{"compound": "TaLaN2O", "space_group": "P21/c", "method": "MACE-MPA-0 (machine-learned potential)", "formation energy [eV/atom]": -2.10}
{"compound": "Ni3PdGeSi3", "space_group": "R3", "method": "PET-OMat-S (machine-learned potential)", "formation energy [eV/atom]": -0.30}
{"compound": "Rb2AgNbO4", "space_group": "I-42m", "method": "r2SCAN", "formation energy [eV/atom]": -1.98}
{"compound": "YbAu2", "space_group": "P6/mmm", "method": "LAK", "formation energy [eV/atom]": -0.92}
{"compound": "Al4In2P3As3", "space_group": "P3m1", "method": "HSE06", "remark": "doubtful: it includes the strain energy of another functional's geometry", "formation energy [eV/atom]": -0.54}
{"compound": "ZrPd5Zn", "space_group": "P4/mmm", "method": "SG4", "formation energy [eV/atom]": -0.55}
{"compound": "PdPtIr2", "space_group": "P4/mmm", "method": "SevenNet-l3i5 (machine-learned potential)", "formation energy [eV/atom]": 0.12}
{"compound": "VNa3Te4", "space_group": "P-43m", "method": "r2SCAN", "formation energy [eV/atom]": -0.68}